Task: estimate the r2SCAN result for a Si dangling bond (backed by two Ge and one O) with added H near the interface of HfO2/SiO2 on Si0.75Ge0.25(001) strained to Si (0.4 Å into the Si0.75Ge0.25 from interface 4, the lower (001) face of Si0.75Ge0.25 against SiO2) (remark: one site in one model; shallow levels aren't counted; a lower structure may be missing).
Answer: thermodynamically stable charge state for all Fermi levels in the Si0.75Ge0.25 gap 0.00 e

Task: estimate the HISS result for a Si dangling bond (backed by two O and one Si) with added F near the interface of SiO2 on Si0.75Ge0.25(110) strained to Si (1.4 Å deep in a-SiO2, measured from interface 1) (remark: one site in one model; shallow levels aren't counted; a lower structure may be missing).
Answer: thermodynamically stable charge state for all Fermi levels in the Si0.75Ge0.25 gap 0.00 e